Calculated properties

- hexagonal Sc5Tl4 [P63/mcm]: r2SCAN+rVV10 (remark: the magnetic order is undecided) largest atomic moment 0.21 μB, magnetisation 0.05 T, size of the spin polarisation at Fermi level 32 %, lead of parallel spins over the best other order 1 meV per magnetic atom
- rhombohedral Fe2Ni2Ga [R-3m]: DFT-r2SCAN largest atomic moment 2.86 μB, magnetisation 1.34 T, size of the spin polarisation at Fermi level 62 %, lead of parallel spins over the best other order 50 meV per magnetic atom
- triclinic TaCd7Sn8Sb8As8 [P1]: r2SCAN+rVV10 largest atomic moment 0.61 μB, magnetisation 0.00 T, size of the spin polarisation at Fermi level 0.00 %, lead of parallel spins over the best other order -5 meV per magnetic atom
- cubic Pu4Ru7Ge6 [Im-3m]: DFT-r2SCAN largest atomic moment 4.41 μB, magnetisation 0.68 T, size of the spin polarisation at Fermi level 11 %, lead of parallel spins over the best other order 24 meV per magnetic atom
- Zr4Fe4Ge7 [I4/mmm]: DFT-r2SCAN largest atomic moment 2.31 μB, magnetisation 0.00 T, size of the spin polarisation at Fermi level 0.00 %, lead of parallel spins over the best other order -42 meV per magnetic atom
- monoclinic TlV4O10 [C2/m]: DFT-r2SCAN (remark: the magnetic order is undecided) largest atomic moment 0.30 μB, lead of parallel spins over the best other order -2 meV per magnetic atom
- RbFe2P2 [I4/mmm]: DFT-r2SCAN largest atomic moment 2.63 μB, magnetisation 0.00 T, lead of parallel spins over the best other order -275 meV per magnetic atom
- orthorhombic Ag8CoSn3Te4S8 [Fmm2]: r2SCAN+rVV10 largest atomic moment 2.19 μB, magnetisation 0.06 T, size of the spin polarisation at Fermi level 76 %, lead of parallel spins over the best other order 11 meV per magnetic atom